First-principles data

crystal & space group & case & method & remark & result \\
\hline
MgO(100) (Fm$\bar{3}$m)/CuAlS$_2$(110) (I$\bar{4}$2d) & - & - & r2SCAN+rVV10 with HSE06 band edges & - & valence band offset of the film with respect to the substrate -1.18 eV; conduction band offset of the film with respect to the substrate 2.38 eV \\
Im-3m W(110) on Pm-3m TmAu(110) & - & - & r2SCAN+rVV10 & - & work of separation W$_{sep}$ 3.48 J/m^2; shortest nearest-neighbor distance across the interface 2.86 Å; Φ(film) − Φ(substrate) 1.57 eV \\
α-FeSi$_2$ on a GaP(100) substrate & - & - & r2SCAN with HSE06 band edges & this method failed a lab check: a barrier's change between two contacts on one III–V crystal; this method failed a lab check: a barrier's change between two nitrides or other such compounds on Si or Ge & electron injection barrier 1.01 eV; hole injection barrier 1.23 eV \\
KF(100) (Fm$\bar{3}$m)/CaGeN$_2$(001) (I$\bar{4}$2d) junction & - & - & r2SCAN+rVV10 & - & work of separation W$_{sep}$ 0.786 J/m^2; shortest nearest-neighbor distance across the interface 2.28 Å; interfacial dipole energy -1.88 eV \\
CaZrO$_3$(010) (Pnma)/La$_4$Ti$_3$O$_{12}$(10$\bar{1}$4) (R$\bar{3}$) & - & - & r2SCAN+rVV10 with HSE06 band edges & - & valence band offset of the film with respect to the substrate -0.847 eV; conduction band offset of the film with respect to the substrate 0.291 eV \\
CuZn(110) deposited on AlF$_3$(01$\bar{1}$2) & - & - & r2SCAN+rVV10 & this method failed a lab check: a work of adhesion's change between two substrates & work of separation W$_{sep}$ 0.340 J/m^2; W$_{ad}$ (capped at 2γ_metal) 0.343 J/m^2; wetting angle θ 142 deg \\
ScYO$_3$ & R$\bar{3}$ & - & DD-RSH-CAM with spin-orbit coupling & - & calculated E$_g$^dir − E$_g$ (DD-RSH-CAM) 0.05 eV \\
NiTaB(21$\bar{3}$0) surface & P$\bar{6}$2m & ISPIN = 1 & r²SCAN & - & γ$_{surf}$ 3.28 J/m^2 \\